Calculated properties

1. unsupported (100) nanosheet comprising 6 cationic layers of orthorhombic Pca21-ZrO₂, polar axis c, with 2 NH3 taken up on each face per 26 Å² cell: r2SCAN+rVV10 (remark: the same calculation in HSE06 missed its lab check; sensitive to the arrangement of H; the k-mesh can miss a band edge) ionisation energy (from the bulk band edge, mean of both faces) 4.31 eV
2. m-HfO₂ (101) slab in vacuum (P21/c, 8 cation layers), bare: one-shot HSE06 on r2SCAN+rVV10 orbitals and geometries (remark: this method missed its lab check; the k-mesh can miss a band edge) ionisation energy (from the bulk band edge, mean of both faces) 7.04 eV
3. m-Hf₀.₅Zr₀.₅O₂ (011) slab in vacuum (P21/c, 8 cation layers), Hf and Zr in alternate planes, at +1.5% biaxial strain, bare: one-shot HSE06 on r2SCAN+rVV10 orbitals and geometries (remark: this method missed its lab check; the k-mesh can miss a band edge) ionisation energy (from the bulk band edge, face with the higher vacuum level) 6.95 eV, ionisation energy (from the bulk band edge, face with the lower vacuum level) 6.91 eV